DFT results

Task: estimate the PET-OMat-S (machine-learned potential) result for Pt incorporated on the In sublattice (Pt_{In}) (4-fold site) in In3S4 in I4_1/amd (1 in 12).
Answer: substitution energy E_sub 0.46 eV

Task: estimate the vdW-DF result for a two-dimensional (2D) nanosheet of In2Sb4Te9 in Cm (1 layer) (remark: doubtful).
Answer: E_vac − E_VBM 5.09 eV